{"compound": "[Mg(HSO₄)(H₂O)₅]⁺ in aqueous solution", "system": "octahedral, singlet, ligand bound by 1 sulfuryl O, protonated at sulfuryl O; ligand, in any protonation state: sulfate", "method": "B3LYP-D4/C-PCM with 12 explicit outer waters", "average Mg–O(sulphuryl) bond distance [angstrom]": 2.108, "mean Mg–O(water) bond distance [angstrom]": 2.097, "number of H-bonds donated to outer-shell waters": 9, "number of HOH···solute hydrogen bonds from the outer waters": 4}
{"compound": "O in-diffusion saddle point for the mixed Co–Si termination of CoSi(100)", "system": "the most weakly bound atom of an adsorbed layer of 5.1 O atoms/nm² (4 per cell), with the others left on the surface, between its most stable site up to 2.15 Å deep and that 2.15 to 4.3 Å deep", "method": "rev-vdW-DF2", "remark": "magnetic, but relaxed without spin", "O vibrational frequency (lower of two transverse modes, frozen lattice) [cm-1]": 344, "upper transverse-mode frequency of oxygen in the rigid-lattice approximation [cm-1]": 740}
{"compound": "additional H atom in a-Ru₈₀P₂₀", "system": "in one cell, at the most stable site, with nearby atoms Ru 1.81, Ru 1.87, Ru 1.90, Ru 2.08 Å away", "method": "DFT (r2SCAN)", "remark": "a learned potential made the glass", "QTAIM charge on H [e]": -0.17, "approximate partial atomic volume of hydrogen [Å3]": 1.9, "maximum atomic displacement in the host (occurring for Ru) [angstrom]": 0.07}
{"compound": "ZnEt2 adsorbed on GaAs(100)-(2×2), ending in As dimers with one H each", "system": "coverage 0.78 per nm², intact", "method": "r2SCAN+rVV10", "shortest bond from adsorbate Zn to surface As [angstrom]": 2.95, "largest Δd(Zn-C) on adsorption [angstrom]": 0.013}
{"compound": "gaseous SiMe3Br", "system": "name: bromotrimethylsilane", "method": "binary-encounter-Bethe (BEB) theory on G0W0 levels//ωB97X-D3(BJ)", "remark": "not checked against measurements", "total electron impact ionisation cross-section at 100 eV [Å²]": 16.4, "total electron impact ionisation cross-section at 200 eV [Å²]": 12.5, "total electron impact ionisation cross-section at 500 eV [Å²]": 7.08, "total electron impact ionisation cross-section at 1000 eV [Å²]": 4.23}
{"compound": "amorphous multicomponent oxide with In, Ga and Zn cations in a mole ratio of 1:4:1", "system": "O atom (bonded to 1 In and 2 Ga; 2.61 Å from the defect) at an O vacancy holding two H (charge +2; as one H on metal and a hydroxyl; the missing O was bonded to 2 Ga and 1 Zn; nearest metals Ga at 1.9 Å, Ga at 2.2 Å, Zn at 2.6 Å, Ga at 3.0 Å and Ga at 3.6 Å)", "method": "HSE06 on r2SCAN geometries", "remark": "such values missed their lab check; a learned potential made the glass", "nuclear quadrupole coupling constant C_Q of ¹⁷O [MHz]": 5.35}
{"compound": "thermal (plasma-free) ALD of Ru on Ru(10-15), Ru(Me-amd)2(CO)₂ + O₂ chemistry", "system": "doses: 10 Pa for 2 s then 100 Pa for 10 s, with 5 s purges, Me-amd: N,N'-dimethylacetamidinate", "method": "a mean-field microkinetic model on r2SCAN+rVV10//rev-vdW-DF2 (worse than guessing on published processes)", "remark": "this model missed its lab check; every site acts as a step edge in the model; the precursor already loosens a ligand as it lands; the model has no sink for the precursor's carbon, so any that stays limits growth; saturation is unsure, as dense layers rebuild the surface; self-limited growth", "net growth per cycle (GPC) of Ru at 300 °C [atoms/nm²]": 11, "net growth per cycle (GPC) of Ru at 400 °C [atoms/nm²]": 9.5}
{"compound": "InGaZnO4", "space_group": "P2/m", "system": "W on In's site next to a vacancy of Zn, with its cations ordered, on the In site with 6 O neighbours at a mean 2.19 Å, net spin 1 μB at charge +2 and 0 μB at charge +1", "method": "DD-r2SCAN", "remark": "the carrier changes its orbital on the way; such barriers missed their lab check, and real ones can be far lower", "electron capture barrier Eb (classical, CCD, initial charge state q = +2) [eV]": 0.56, "Eb (Marcus), electron capture, q = +2 [eV]": 0.48, "Eb (Marcus), hole capture, q = +1 [eV]": 0.02}
{"compound": "zinc-blende silicon carbide", "system": "N-vacancy pair (NC–VSi), in its lowest form at each charge", "method": "hybrid DFT (HSE06)", "remark": "the spin is unsure; not checked against measurements", "trap level Et − Ev (1+/0) [eV]": 0.10, "pressure coefficient of the energy separation from the VBM up to the (+1/0) level [meV/GPa]": 1, "rate of change with pressure of EC − ET for the (+1/0) level [meV/GPa]": -3}
{"compound": "substrate-free ZrO₂ film with a thickness of 6 cation layers, cut parallel to the (001) plane of the polar Pca21 crystal", "system": "polar axis c, 1×2 cell, with 1 × (F⁻ added on the positive face and O replaced by F on the negative face) per 53 Å² cell", "method": "r2SCAN+rVV10", "remark": "not checked against measurements; includes the effect of the field from its faces' net charge; rough, as the bare film leaves this phase", "energy change relative to the clean slab per surface charge pair added, with HF uptake and H₂O release (negative if favourable) [eV]": -0.969}
{"compound": "cubic diamond (carbon)", "system": "substitutional O (OC), charge -2, Cs but nearly C2v symmetry, atom: the defect's O, with 2 C as neighbours", "method": "HSE06 at r2SCAN's lattice", "highest single-atom vibrational wavenumber with all other atoms frozen [cm-1]": 1012}
{"compound": "amorphous InZnO_x (In/Zn = 2/1)", "system": "Zn atom (bonded to 4 O; to 5 O without the defect; 3.04 Å from the defect) at an O vacancy with one H 3.7 Å away (charge -1; as H on metal; the missing O was bonded to 1 In and 2 Zn; the metals nearest to the vacant site are Zn at 1.7 Å, In at 1.8 Å, Zn at 1.8 Å, Zn at 3.0 Å and In at 3.4 Å)", "method": "DFT (r2SCAN)", "remark": "such values missed their lab check; a learned potential made the glass; it may ionize in a larger cell; metals trap two of the electrons, and in HSE06 such forms are almost never as stable as charge +1", "⁶⁷Zn quadrupole coupling constant (C_Q) [MHz]": -27.5, "asymmetry parameter of the nuclear quadrupole interaction": 0.33}
{"compound": "pristine Ta(110)", "system": "Cl atom (in Cl4W; bonded to W, and to 3 Ta of the surface; one of 4 alike) of the adsorbed product of the step WCl5 → WCl4* + Cl*, coverage 0.81 per nm²", "method": "PBEsol ΔSCF on r2SCAN+rVV10 geometries", "remark": "its lab check passed, but had no case like this; the product may have lower forms", "binding energy of the Cl 2p3/2 photoemission line (zero at the Fermi level, calibrated using one measured line) [eV]": 200.23}
{"compound": "rhodium (111) surface, bare before adsorption, with 16.1 × 10¹⁴ F atoms/cm² adsorbed", "system": "0.75 nm² cell", "method": "r2SCAN+rVV10", "remark": "a rebuilt layer, which a real surface needn't reach; r2SCAN+rVV10's magnetism here may be an artefact", "broken backbonds per supercell": 15}
{"compound": "Ti GB diffusion in bcc Mo (along the Σ3(112)[1-10] STGB)", "method": "RPBE", "remark": "the same calculation in r2SCAN missed its lab check", "migration barrier of the Ti_Mo–V_Mo complex in the [1-10] direction [eV]": 1.29, "migration barrier of the Ti_Mo–V_Mo complex in the [11-1] direction [eV]": 1.16}
{"compound": "Si(111):F with one F on every top-layer Si atom, plus 3.5 adsorbed F per nm²", "system": "1.15 nm² cell", "method": "HSE06//r2SCAN+rVV10", "remark": "a rebuilt layer, which a real surface needn't reach; r2SCAN+rVV10 missed its lab check on level shifts", "vacuum-level shift ΔE_vac from the unmodified surface, with the slab-interior potential as reference [eV]": -0.29}
{"compound": "amorphous Ga-Zn oxide (Ga:Zn = 1:2)", "system": "O atom (bonded to 2 Ga and 1 Zn; 3.41 Å from the defect) at an O vacancy (charge +2; the missing O was bonded to 1 Ga and 2 Zn; nearest metals Zn at 1.9 Å, Ga at 2.2 Å, Zn at 2.6 Å, Ga at 3.2 Å and Ga at 3.9 Å)", "method": "HSE06 on r2SCAN geometries", "remark": "such values missed their lab check; a learned potential made the glass; includes a lasting rearrangement of the glass", "nuclear quadrupole coupling constant C_Q of ¹⁷O [MHz]": 5.04}
{"compound": "vitreous Na₂Si₂O₅", "system": "reaction Na-O + H2 → Na-H + H-O of one molecule with one Na-O bond, at one 2.34 Å bond picked for a low transition state and for a low product, with the attacked Na bonded to 4 O, and the leaving O to 1 Si and 3 Na at angles of 101°, 104° and 135° to the bond", "method": "r2SCAN+rVV10", "remark": "barely checked against measurements; a learned potential made the glass; other bonds change too; probably about 0.2 eV too low, to judge by coupled cluster on molecules; the search is unsure in glasses with a metal; the attacked bond doesn't fully break", "transition state energy ETS (referenced to the free gas and pristine glass) [eV]": 0.90, "activation barrier ΔE‡ referenced to the molecule's most stable precursor state at the bond [eV]": 1.04}
{"compound": "hydroxylated monoclinic HfO₂ (-111) with terminal OH, bridging OH and H₂O densities of 2.3, 2.3 and 2.3 nm⁻² respectively", "system": "reaction O-H* + GaMe3 → O-GaMe2* + CH4 (first ligand exchange), 1.31 nm² cell", "method": "rev-vdW-DF2//r2SCAN+rVV10", "remark": "r2SCAN+rVV10 missed its lab check on barriers", "ΔE‡ measured from the infinitely separated reactants [eV]": -0.16, "ΔE‡_rev (adsorbed products) [eV]": 1.89}
{"compound": "pristine (100) face of TiC", "system": "ordered monolayer of the phosphonic acid C6H7O3P (R-PO(OH)2 → RPO3H* + ½ H2, R = phenyl), 3.06 molecules per nm², 2 per cell", "method": "rev-vdW-DF2", "remark": "this kind of calculation missed its lab check; such changes were mostly too negative", "coating-induced work function change [eV]": -0.38}
{"compound": "gas-phase reaction CuBr → Cu + Br", "method": "a collision-limit estimate on CCSD(T)//PBE0-D3(BJ)", "remark": "not checked against measurements; the program warned about an electronic state", "log10 of an upper bound on the high-pressure rate constant in s⁻¹ at 200 °C": -20.8, "log10 of an upper bound on the high-pressure rate constant in s⁻¹ at 300 °C": -14.6, "log10 of an upper bound on the high-pressure rate constant in s⁻¹ at 400 °C": -10.3}
{"compound": "tetragonal SrTiO₃(001) (clean, SrO-terminated)", "system": "etch step SF4(g) → F (on 2 Sr) + F (on 3 Sr and 1 Ti) + SF2 (on 2 O and 2 Sr), with the surface's Ti-O, Sr-O and Sr-O parted (SF4 breaking its S-F bond), 1.21 nm² cell", "method": "ωB97M-V//r2SCAN+rVV10", "remark": "not checked against measurements", "reaction energy relative to the separated reactants [eV]": -4.74}
{"compound": "diamond-cubic Ge", "space_group": "Fd-3m", "system": "B on Ge's site next to N on Ge's site, net spin 0 μB at charge 0 and 1 μB at charge -1", "method": "HISS", "remark": "the pair isn't bound at some charges; such values missed their lab check", "reorganization energy in charge state 0, from the optimized geometry of charge state -1 [eV]": 0.10, "HR factor, q = 0, starting at the q = -1 geometry": 4.5, "effective mode energy in charge state 0, one-dimensional 0/-1 configuration coordinate [meV]": 23, "reorganization energy in charge state -1, from the optimized geometry of charge state 0 [eV]": 0.08, "HR factor, q = -1, starting at the q = 0 geometry": 4.0, "effective mode energy in charge state -1, one-dimensional 0/-1 configuration coordinate [meV]": 21}
{"compound": "a-SiO₂-coated a-InGaZnO₄ (model structure 2)", "system": "O atom (bonded to 1 Al at 1.76 Å and 2 Zn at 1.91 to 1.95 Å; bonded to the added Al; 5.5 Å into the amorphous InGaZnO4 from the other interface) at Al on Ga's site with added H (charge +1; 6.3 Å into the amorphous InGaZnO4 from the interface) in a stack", "method": "PBEsol ΔSCF on HSE06 geometries", "remark": "atoms' shifts narrowly missed their lab check; one small model of the interface; includes a wider rearrangement of the stack", "O 1s BE shift (reference: mean peak position inside the amorphous InGaZnO₄, defect absent) [eV]": 0.26, "O 1s initial-state shift with respect to the average binding energy in the interior of the amorphous InGaZnO₄ without the defect [eV]": -0.05, "final-state contribution to the O 1s core-level shift relative to the mean line inside defect-free amorphous InGaZnO₄ [eV]": 0.31}
{"compound": "substitutional fluorine impurity (F_O) in amorphous In-Ga-Zn-O of composition In:Ga:Zn = 2:1:2", "system": "at an O site originally bonded to Zn at 1.88 Å, Ga at 2.07 Å, In at 2.16 Å, In at 2.34 Å", "method": "HISS", "remark": "a learned potential made the glass; not checked against measurements; one site in one model", "Fermi level, counted upwards from the conduction band minimum, at which the ion takes two electrons and parts into a neutral O vacancy and a distant ion (charge +1) [eV]": 0.62}
{"compound": "an antiparallel bilayer of CdI2-type ZnBr2 midway between AbC AcB and AbC BaC stacking", "system": "sites lettered from the bottom, anions in capitals", "method": "HSE06-D3(BJ) on r2SCAN+rVV10 geometries", "remark": "not checked against measurements; sensitive to the layer spacing, which this method didn't relax", "E − E(AbC AcB) [meV per unit cell]": 12.83}
{"compound": "h-boron nitride", "space_group": "#194", "system": "C-vacancy pair (CB–VN), at the measured lattice, charge +1, spin 1/2, about C2v symmetry, nucleus: C with 2 N at 1.32 Å, part of the defect and with the most spin", "method": "r2SCAN on HSE06 geometries", "N↑ − N↓ in the atom's Voronoi cell [electrons]": 0.585}
{"compound": "third transition state in the aqueous cleavage of the Zn-O bond of Zn(OH)(H2O)2-OSn(OH)3 (a cluster model of an oxide of In, Ga, Zn or Sn, such as IGZO or ITO) by oxalic acid", "system": "3 further explicit waters, etchant at 1 mol/L, a path on which the metal first binds the new group; at this point: Zn-O breaks", "method": "B3LYP-D4/C-PCM", "imaginary frequency magnitude [cm-1]": 56}
{"compound": "La-P co-doped m-Hf₀.₅Zr₀.₅O₂ (P21/c), 3.12 cat% La and 3.12 cat% P", "system": "stress-free, one quasi-random Hf15Zr15LaPO64 cell", "method": "hybrid DFT (HSE06)", "orientationally averaged static dielectric constant, clamped cell": 19.2, "smallest principal component of the clamped static dielectric tensor": 16.3, "intermediate principal static dielectric constant at constant strain": 19.9, "largest eigenvalue of the static dielectric tensor at fixed strain": 21.3}
{"compound": "perovskite SrTiO₃ supercell of 8 formula units with 1 Ti replaced by Sc and another 1 by Ta", "system": "lowest arrangement found, stress-free, space group P1, pseudocubic axes a ≤ b ≤ c", "method": "r2SCAN+rVV10", "remark": "this method missed its lab check; functionals give different space groups; the cell is polar, so this may be a frozen ferroelectric's response; omits the quantum motion that keeps real SrTiO3 non-polar", "soft-mode frequency along the c axis [cm-1]": 132, "soft-mode fraction of the ionic dielectric constant along c": 0.16}
{"compound": "amorphous multicomponent oxide with In, Ga and Zn cations in a mole ratio of 4:2:3", "system": "O atom (neighbours Zn at 1.98 Å (which has 4 O), Zn at 2.03 Å (4 O), In at 2.10 Å (3 O), In at 2.17 Å (4 O); 2.88 Å from the defect) at an O vacancy holding one H (charge 0; as H on metal; the missing O was bonded to 2 In and 1 Zn; nearest metals Zn at 1.8 Å, In at 1.8 Å, In at 3.3 Å, Ga at 3.5 Å and In at 3.5 Å)", "method": "HSE06 on r2SCAN geometries", "remark": "not checked against measurements; a learned potential made the glass; it may ionize in a larger cell; this form is never the stable one in HSE06", "isotropic component of the ¹⁷O hyperfine tensor [MHz]": -79.0, "¹⁷O hyperfine principal value (smallest in magnitude) [MHz]": -65.0, "¹⁷O hyperfine tensor eigenvalue of second-largest magnitude [MHz]": -65.0, "principal value of A(¹⁷O) with the largest magnitude [MHz]": -105}
{"compound": "reaction Ir(Me-amd)(CO)2* → Ir(Me-amd)(CO)* + CO* on Ir(111) precovered with 1.9 Me-amd per nm²", "system": "1.61 nm² cell, Me-amd: N,N'-dimethylacetamidinate", "method": "harmonic transition-state theory on RPBE//rev-vdW-DF2", "remark": "may be too fast, as any rise to the separated fragments isn't counted; the reactant is unbound in this method, so this means little", "log₁₀ of the forward rate constant kf (s⁻¹) at 200 °C": 11.4, "log₁₀ of the forward rate constant kf (s⁻¹) at 300 °C": 11.6, "log₁₀ of the forward rate constant kf (s⁻¹) at 400 °C": 11.8}